Calculated properties

Calculations on TiSe (P63/mmc) (on the lattice of TiTe) with DFT (PBEsol) yield a mean distance to the nearest neighbour of 2.755 Å and a mean distance from the Se site to its 6 nearest neighbours of 2.755 Å.
Calculations on orthorhombic ordered CdSe$_{0.5}$Te$_{0.5}$ (Pmn2$_{1}$, orthorhombic) (sheared by +6.75% between the [001] and [100] axes) with PET-OMat-S (machine-learned potential) yield an energy relative to the unstrained cell of 5.361 meV/atom and a shear stress of 0.776 GPa.
With MACE-MPA-0 (machine-learned potential), we obtain for HfZr3N4 (Pm-3m) (on the lattice of HfTi3N4) a shear modulus (Hill average) of 183.2 GPa, a Young's modulus (Hill average) of 489.6 GPa, an elastic constant C11 of 1007 GPa, an elastic constant C12 of 244.3 GPa, an elastic constant C44 of 106.6 GPa and a Poisson's ratio (Hill average) of 0.336.
With vdW-DF-C09, we obtain for monoclinic ordered Sn$_{0.875}$Ge$_{0.125}$O (Cm, monoclinic) (remark: doubtful: it relaxed to a cell whose proportions differ from the given one's by over 8%) a calculated band gap of 1.09 eV.
Calculations on monoclinic In$_{2}$GaP$_{3}$ (Cm, monoclinic) with MACE-MPA-0 (machine-learned potential) (remark: without LO-TO splitting) yield a highest zone-center phonon of 342 cm⁻¹.
With DFT (PBEsol), we obtain for orthorhombic CoNi$_{3}$Si$_{8}$ (Pmmm, orthorhombic) (uniaxially strained by +2.4% along [001]) a calculated band gap of 0.00 eV.
Calculations on hcp Ir (P63/mmc) (-2% biaxial strain in the (0001) plane) with MEAM (force field) yield an energy relative to the unstrained cell of 32.46 meV/atom and a mean in-plane stress, positive in tension of -19.38 GPa.
Calculations on tetragonal iron monosulfide (P4/nmm, tetragonal) ((001) in-plane biaxial strain of +0.8%) with DFT-LDA (remark: doubtful: differences from other cells or methods may come from unequal k-meshes, smearings or other settings; without LO-TO splitting) yield a highest zone-center phonon of 432 cm⁻¹.
With r2SCANh, we obtain for stannite CuZn$_{2}$GaS$_{4}$ a calculated smallest direct gap of 2.549 eV.
With DFT (PBEsol), we obtain for Ga2AlN2Sb (P3m1) (remark: doubtful: the cell is unstable against strain in DFT) an elastic constant C11 of 204.1 GPa, an elastic constant C12 of 91.72 GPa, an elastic constant C13 of 15.46 GPa, an elastic constant C33 of 61.00 GPa and an elastic constant C44 of -33.24 GPa.
Calculations on monoclinic Ta$_{3}$Nb$_{4}$N$_{7}$ (C2/m, monoclinic) (P = 1.5 GPa) with DFT (PBEsol) yield a density of states within about 0.4 eV of the Fermi level of 0.386 states/eV per atom.
With optB88-vdW, we obtain for NbW3S7Se (P3m1) (remark: doubtful: it includes the strain energy of another functional's geometry) a formation energy of -1.03 eV per atom.
Calculations on fluorite-type CoSi2 (Fm-3m) with r2SCAN meta-GGA yield an elastic constant C44 of 98.39 GPa, a Poisson's ratio (Hill average) of 0.330, a longitudinal speed of sound in a polycrystal of 7.678 km/s, a transverse speed of sound in a polycrystal of 3.868 km/s and an elastic Debye temperature of 554.5 K. Experimentally, CoSi2 (Fm-3m) has a C44 of 84 GPa (single crystal, 298 K, ultrasonic) and a Debye temperature of 520 K (calorimetric, low-temperature specific heat).
Calculations on pyrochlore Lu$_{2}$Zr$_{2}$O$_{7}$ (Fd$\bar{3}$m, cubic) with r2SCAN meta-GGA yield an electron effective mass of 0.60 electron masses.
Calculations on orthorhombic MnFePtNi (Pmmm, orthorhombic) ((001) in-plane biaxial strain of +1%) with DFT (PBE) yield a density of states within about 0.2 eV of the Fermi level of 1.083 states/eV per atom, a mean Fermi velocity of 2.928 10⁵ m/s, a spin polarisation near the Fermi level of -43.44 %, a largest spin moment on one atom of 3.359 μB, an energy relative to the unstrained cell of 1.526 meV/atom and a mean in-plane stress, positive in tension of 1.905 GPa.
With DFT (PBEsol), we obtain for rhombohedral InGa$_{2}$AlSe$_{6}$ (R3, rhombohedral) a volume of 22.0 Å³ per atom.
With DFT-LDA, we obtain for rhombohedral ZrMoSiN (R3m, rhombohedral) a density of 6.944 g/cm³, a mean distance to the nearest neighbour of 2.256 Å, a lattice constant a of 3.168 Å, a lattice constant c of 18.92 Å and a mean distance from the Mo site to its 3 nearest neighbours of 2.104 Å.
Calculations on tetragonal TaPtAl$_{2}$ (I4/mmm, tetragonal) with PET-OMAD-S (machine-learned potential) yield a formation energy of -0.29 eV per atom.
With PW91, we obtain for full-Heusler FeCo$_{2}$Si a magnetic moment of 1.29 μB per atom. Measurements on it find a saturation moment per atom of 1.5 μB (L2_1, ordered bulk samples).
Calculations on orthorhombic Al$_{4}$TeSeP$_{2}$ (Fmm2, orthorhombic) with SCAN (remark: doubtful: it includes the strain energy of another functional's geometry) yield a formation energy of -0.15 eV per atom.
With SevenNet-0 (machine-learned potential), we obtain for Cd5SSe2Te2 (R3m) (-1% uniaxial strain along [0001]) an energy relative to the unstrained cell of 0.428 meV/atom and a uniaxial stress, positive in tension of -0.429 GPa.
Calculations on Ge3Si (P3m1) (+3.6% shear strain between [1-100] and [0001]) with Tersoff (force field) yield an energy relative to the unstrained cell of 4.622 meV/atom and a shear stress of 1.863 GPa.
With Stillinger-Weber (force field), we obtain for rhombohedral Hg$_{7}$ZnSe$_{3}$Te$_{5}$ (R3m, rhombohedral) ((0001) in-plane biaxial strain of +1.5%) an energy relative to the unstrained cell of 3.333 meV/atom and a mean in-plane stress, positive in tension of 1.143 GPa.
With DFT (PBE), we obtain for PbCaZrNbO6 (F-43m) a density of states within about 0.2 eV of the Fermi level of 0.336 states/eV per atom.